Simulation summary

pseudomorphic Rh on Nb(110) by r2SCAN+rVV10 (remark: this method missed its lab check on wetting) -> differential formation energy per atom of monolayer 1, unstrained bulk metal reference (wetting if negative) -0.52 eV, energy change per atom on transferring metal from its unstrained bulk to monolayer 2 0.66 eV, energy change per atom on transferring metal from its unstrained bulk to monolayer 3 0.26 eV, surface energy change Δγ at 1 ML, with the film metal referenced to its bulk -1.08 J/m², first-layer binding energy per atom with respect to isolated gas-phase atoms (positive if bound) 6.31 eV, E_buried − E_overlayer per film atom, for the first monolayer under the top substrate layer 0.17 eV
coherent epitaxial Zn layer on clean TiC(100) by PBEsol (remark: the same calculation in r2SCAN+rVV10 missed its lab check on wetting) -> differential formation energy per atom of monolayer 1, unstrained bulk metal reference (wetting if negative) 0.09 eV, energy change per atom on transferring metal from its unstrained bulk to monolayer 2 -0.09 eV, energy change per atom on transferring metal from its unstrained bulk to monolayer 3 -0.04 eV, surface energy change Δγ at 1 ML, with the film metal referenced to its bulk 0.16 J/m², first-layer binding energy per atom with respect to isolated gas-phase atoms (positive if bound) 1.49 eV
pseudomorphic Au on Nb(110) by RPBE (remark: the same calculation in r2SCAN+rVV10 missed its lab check on wetting) -> differential formation energy per atom of monolayer 1, unstrained bulk metal reference (wetting if negative) -0.80 eV, energy change per atom on transferring metal from its unstrained bulk to monolayer 2 -0.11 eV, energy change per atom on transferring metal from its unstrained bulk to monolayer 3 0.06 eV, surface energy change Δγ at 1 ML, with the film metal referenced to its bulk -1.64 J/m², first-layer binding energy per atom with respect to isolated gas-phase atoms (positive if bound) 3.26 eV, E_buried − E_overlayer per film atom, for the first monolayer under the top substrate layer 1.00 eV
coherently strained Ta on Pd(111) by RPBE (remark: the same calculation in r2SCAN+rVV10 missed its lab check on wetting; the program warned about an electronic state; the slab's magnetism may be an artefact) -> differential formation energy per atom of monolayer 1, unstrained bulk metal reference (wetting if negative) 0.35 eV, energy change per atom on transferring metal from its unstrained bulk to monolayer 2 -0.01 eV, energy change per atom on transferring metal from its unstrained bulk to monolayer 3 0.23 eV, surface energy change Δγ at 1 ML, with the film metal referenced to its bulk 0.83 J/m², first-layer binding energy per atom with respect to isolated gas-phase atoms (positive if bound) 7.12 eV, E_buried − E_overlayer per film atom, for the first monolayer under the top substrate layer -1.18 eV
coherently strained Al on Au(100) by rev-vdW-DF2 (remark: the same calculation in r2SCAN+rVV10 missed its lab check on wetting) -> differential formation energy per atom of monolayer 1, unstrained bulk metal reference (wetting if negative) -0.29 eV, energy change per atom on transferring metal from its unstrained bulk to monolayer 2 -0.14 eV, energy change per atom on transferring metal from its unstrained bulk to monolayer 3 0.06 eV, surface energy change Δγ at 1 ML, with the film metal referenced to its bulk -0.54 J/m², first-layer binding energy per atom with respect to isolated gas-phase atoms (positive if bound) 3.63 eV, E_buried − E_overlayer per film atom, for the first monolayer under the top substrate layer -0.70 eV
coherently strained Zn on Al(110) by RPBE (remark: the same calculation in r2SCAN+rVV10 missed its lab check on wetting) -> differential formation energy per atom of monolayer 1, unstrained bulk metal reference (wetting if negative) -0.18 eV, energy change per atom on transferring metal from its unstrained bulk to monolayer 2 0.05 eV, surface energy change Δγ at 1 ML, with the film metal referenced to its bulk -0.25 J/m², first-layer binding energy per atom with respect to isolated gas-phase atoms (positive if bound) 0.93 eV, E_buried − E_overlayer per film atom, for the first monolayer under the top substrate layer 0.22 eV
coherently strained V on Mo(100) by RPBE (remark: the same calculation in r2SCAN+rVV10 missed its lab check on wetting) -> differential formation energy per atom of monolayer 1, unstrained bulk metal reference (wetting if negative) -0.48 eV, energy change per atom on transferring metal from its unstrained bulk to monolayer 2 0.00 eV, energy change per atom on transferring metal from its unstrained bulk to monolayer 3 -0.14 eV, surface energy change Δγ at 1 ML, with the film metal referenced to its bulk -0.76 J/m², first-layer binding energy per atom with respect to isolated gas-phase atoms (positive if bound) 5.31 eV, E_buried − E_overlayer per film atom, for the first monolayer under the top substrate layer 0.28 eV
coherently strained Au on Ir(111) by rev-vdW-DF2 (remark: the same calculation in r2SCAN+rVV10 missed its lab check on wetting) -> differential formation energy per atom of monolayer 1, unstrained bulk metal reference (wetting if negative) -0.27 eV, energy change per atom on transferring metal from its unstrained bulk to monolayer 2 0.03 eV, energy change per atom on transferring metal from its unstrained bulk to monolayer 3 0.10 eV, surface energy change Δγ at 1 ML, with the film metal referenced to its bulk -0.67 J/m², first-layer binding energy per atom with respect to isolated gas-phase atoms (positive if bound) 3.64 eV, E_buried − E_overlayer per film atom, for the first monolayer under the top substrate layer 1.07 eV